First-principles data

We ran r²SCAN molecular dynamics on the recoil ejection of AlF from the surface of rearranged form of amorphous Al2O3 with F, then modified (O replaced by 2 F: 0.9 per nm²) (kick along the outward surface normal applied to AlF as a unit, bridging ligands included, 3 Al-O, 1 Al-F and 1 F-Al surface bonds, Al 3.95 Å beneath the topmost atom, 1.11 nm² supercell, T = 0 K) (remark: not checked against measurements; it probably has to squeeze past another atom; a weaker kick sends it skimming sideways, and might free it in the end; a learned potential made the glass; the threshold for a recoil of one of its atoms alone could be quite different) and found that its threshold recoil energy is 27.1 eV and its threshold recoil energy as a multiple of the removal energy without relaxation is 1.91. We ran r²SCAN molecular dynamics on the recoil ejection of SiBr from the surface of initially bare Si(100), with buckled dimers (p(2×2)), then modified (added HBr: 0.8 per nm²) (kick along the outward normal to the group SiBr as a whole, which has 3 Si-Si bonds to the surface and whose Si lies 2.09 Å below the highest atom, 1.18 nm² cell at 0 K) (remark: this method missed its lab check on differences between elements' cohesive energies; a weaker kick already tears the group apart; the threshold for a recoil of one of its atoms alone could be quite different) and found that its threshold recoil energy is 17.4 eV and its threshold recoil energy as a multiple of the removal energy without relaxation is 2.74. We ran r²SCAN molecular dynamics on the recoil ejection of AlF from the surface of (110)-oriented aluminum with 8.9 × 10¹⁴ fluorine atoms/cm² added to its bare surface (kick along the outward normal to the group AlF as a whole with ligands that it shared with its neighbours, which has 7 Al-Al and 1 F-Al bonds to the surface and whose Al lies 4.31 Å below the highest atom, 0.90 nm² cell at 0 K) (remark: this method missed its lab check on differences between elements' cohesive energies; it probably has to squeeze past another atom; a weaker kick sends it skimming sideways, and might free it in the end; the threshold for a recoil of one of its atoms alone could be quite different) and found that its threshold recoil energy is 5.88 eV and its threshold recoil energy as a multiple of the removal energy without relaxation is 1.29. When the recoil ejection of Ir from the surface of bare Ir(100) (kick along the outward normal to the Ir atom, which has 8 Ir-Ir bonds to the surface and is outermost, 1.18 nm² cell at 0 K) is calculated with r²SCAN molecular dynamics (remark: this method missed its lab check on differences between elements' cohesive energies), the threshold recoil energy is 8.57 eV and the threshold recoil energy as a multiple of the removal energy without relaxation is 1.07. We ran r²SCAN molecular dynamics on the recoil ejection of H from the surface of initially bare W(110), then modified (added H: 7.1 per nm²) (kick along the outward normal to the H atom, which has 3 H-W bonds to the surface and is outermost, 0.85 nm² cell at 0 K) (remark: this method missed its lab check on differences between elements' cohesive energies) and found that its threshold recoil energy is 3.17 eV and its threshold recoil energy as a multiple of the removal energy without relaxation is 1.01. We ran r²SCAN molecular dynamics on the recoil ejection of Ru from the surface of clean Ru(10-10) surface (outermost Ru pushed directly away from the surface along its normal, 8 Ru-Ru bonds holding it, 0.92 nm² cell at 0 K) (remark: this method missed its lab check on differences between elements' cohesive energies; r2SCAN probably overstates the slab's magnetism) and found that its threshold recoil energy is 7.97 eV and its threshold recoil energy as a multiple of the removal energy without relaxation is 1.04.